TiTa2NbC2 (#6) / MACE-MPA-0 (machine-learned potential) (remark: without LO-TO splitting) / highest zone-center phonon 613 cm-1
CsRbNiO2 (#63) / r²SCAN / highest zone-centre vibration of the computed cell 844.6 cm⁻¹ / largest spin moment on one atom 1.314 μB / energy of mixing from Cs2NiO2 and Rb2NiO2 in the I4/mmm structure 8.473 meV/atom